{"compound": "clean m-HfO2(001)", "system": "Cl atom (bonded to 2 Hf of the surface; Cl-surface Hf 2.54 to 2.76 Å) of reacted Si2Cl6 (split into Cl4Si2 (on O) and 2 × Cl (on Hf)), coverage 0.95 per nm²", "method": "r2SCAN on r2SCAN+rVV10 geometries", "remark": "the surface is metastable, as it has a lower form; other products may be lower", "Q_Bader of Cl (ground state) [e]": -0.67, "Bader charge on core-ionised Cl, counting the hole's positive charge [e]": 0.02, "gain in QTAIM electron population of the adsorbate due to the core hole (exaggerates the charge transfer)": 0.22}